DFT results

* missing O atom with added Cl near the SiO₂/Si₃N₄ interface, 0.2 Å into the amorphous Si3N4 from interface 1: HSE06 (remark: one site in one model; shallow levels aren't counted; the defect moves or rebonds away from this site) most stable defect charge state with the Fermi energy at the amorphous Si₃N₄ valence-band edge 1 e, thermodynamically stable charge state for EF at the a-Si₃N₄ CBM -1 e